Simulation summary

Calculations on a neutral Zr monovacancy (VZr) (site 1 of 2) in tetragonal TiZr3N4 (space group I4/mmm) (pure-element reservoirs, 32-atom supercell) with r²SCAN+rVV10 yield an energy of formation of 3.4 eV.
Calculations on the neutral Rb self-interstitial (Rb_i) in tetragonal MnMgRb2F6 (space group P4/mmm) (pure-element reservoirs, 30-atom supercell) with r²SCAN+rVV10 (remark: not the ground state) yield an energy of formation of 6.1 eV.
Calculations on neutral antisite Nb on the Ni sublattice (NbNi) in cubic NiNb3 (space group Pm-3n) (32-atom supercell, Ni-rich conditions) with PBEsol yield an energy of formation of 0.9 eV.
With PET-OMAD-S (machine-learned potential), we obtain for a neutral Ba monovacancy (VBa) in trigonal Sn2Zn2CaBa (space group P-3m1) (pure-element reservoirs, 24-atom supercell) an energy of formation of 2.8 eV.